r2SCAN on HSE06 geometries run on theta-aluminum oxide in C2/m, Si_Al, charge 0, spin 1/2, on the Al site with 4 O at a mean 1.77 Å, about C1 symmetry, nucleus: O with 1 Si at 1.75 Å and 3 Al at 1.99 to 2.07 Å, 1.75 Å from the atom with the most spin (remark: this charge is never the stable one; in a test radical the isotropic part was over 25% off the all-electron value) finished: isotropic ¹⁷O hyperfine constant A_iso = -117 MHz, ¹⁷O anisotropic hfi parameter (A∥ − a)/2 = -9.64 MHz
r2SCAN on HSE06 geometries run on monoclinic hafnia, Si_Hf-Nb_Hf complex, charge -2, spin 1/2, about C1 symmetry, nucleus: O with 1 Si at 1.65 Å, 1 Hf at 2.11 Å and 1 Nb at 2.16 Å, 2.16 Å from the atom with the most spin (remark: may be spin-contaminated; in a test radical the isotropic part was over 25% off the all-electron value) finished: isotropic ¹⁷O hyperfine constant A_iso = 48.2 MHz, ¹⁷O anisotropic hfi parameter (A∥ − a)/2 = 11.1 MHz
DD-PBE0 on HSE06 geometries run on monoclinic zirconium dioxide in P2₁/c, Nb_Zr-Ga_Zr complex, charge -1, spin 1/2, about C1 symmetry, nucleus: O with 1 Nb at 2.00 Å and 2 Zr at 2.10 to 2.14 Å, 2.0 Å from the atom with the most spin finished: isotropic ¹⁷O hyperfine constant A_iso = 3.85 MHz, ¹⁷O anisotropic hfi parameter (A∥ − a)/2 = -3.53 MHz, local spin population from Voronoi analysis = 0.025 electrons
PBEsol on HSE06 geometries run on B1 magnesia, V_Mg-Ga_Mg complex, charge +1, spin 1, about C2v symmetry, nucleus: O with 5 Mg at 2.02 to 2.06 Å, 3.06 Å from the atom with the most spin, mean of 2 alike finished: isotropic ¹⁷O hyperfine constant A_iso = -2.51 MHz, ¹⁷O anisotropic hfi parameter (A∥ − a)/2 = -4.32 MHz, ¹⁷O nuclear quadrupole coupling e²Qq/h = -0.66 MHz, local spin population from Voronoi analysis = 0.118 electrons
HSE06 hybrid DFT run on ordered Hf₀.₅Zr₀.₅O₂ in Pc, Ti_Hf-Ga_Hf complex, polar orthorhombic phase, Hf and Zr in alternate (001) planes, charge 0, spin 1/2, about C1 symmetry, nucleus: O with 1 Ti at 1.85 Å and 1 Zr at 2.18 Å, with the most spin (remark: a lower, rearranged state exists) finished: isotropic ¹⁷O hyperfine constant A_iso = -50.1 MHz, ¹⁷O anisotropic hfi parameter (A∥ − a)/2 = -81.6 MHz, ¹⁷O nuclear quadrupole coupling e²Qq/h = -7.94 MHz, EFG asymmetry parameter η = 0.46, local spin population from Voronoi analysis = 0.518 electrons, site-projected net spin of s character (PAW sphere) = 0.010 electrons
PBEsol on HSE06 geometries run on α-quartz SiO2 in P3221, B on Si's site next to interstitial Na, charge -1, spin 1/2, about C1 symmetry, nucleus: O with 2 Si at 1.60 to 1.66 Å, 1.66 Å from the atom with the most spin (remark: this charge is never the stable one) finished: isotropic ¹⁷O hyperfine constant A_iso = -62.8 MHz, ¹⁷O anisotropic hfi parameter (A∥ − a)/2 = -2.29 MHz, ¹⁷O nuclear quadrupole coupling e²Qq/h = -5.49 MHz, local spin population from Voronoi analysis = 0.027 electrons
HSE06 hybrid DFT run on beta-gallium(III) oxide, Fe_Ga-Be_Ga complex, charge -1, spin 5/2, on the Ga site with 4 O at a mean 1.84 Å and the Ga site with 6 O at a mean 2.00 Å, about C1 symmetry, nucleus: O with 2 Ga at 1.84 to 1.94 Å and 1 Fe at 1.94 Å, 1.94 Å from the atom with the most spin finished: isotropic ¹⁷O hyperfine constant A_iso = -12.7 MHz, ¹⁷O anisotropic hfi parameter (A∥ − a)/2 = -2.55 MHz, ¹⁷O nuclear quadrupole coupling e²Qq/h = 4.15 MHz, EFG asymmetry parameter η = 0.76, local spin population from Voronoi analysis = 0.141 electrons, site-projected net spin of s character (PAW sphere) = 0.008 electrons
DD-PBE0 on HSE06 geometries run on rutile titania, Mn_Ti, charge +1, spin 2, about C1 symmetry, nucleus: O with 1 Mn at 1.86 Å and 2 Ti at 1.95 to 1.96 Å, 1.86 Å from the atom with the most spin (remark: a lower, rearranged state exists) finished: isotropic ¹⁷O hyperfine constant A_iso = 2.47 MHz, ¹⁷O anisotropic hfi parameter (A∥ − a)/2 = 1.91 MHz, ¹⁷O nuclear quadrupole coupling e²Qq/h = -4.11 MHz, local spin population from Voronoi analysis = 0.015 electrons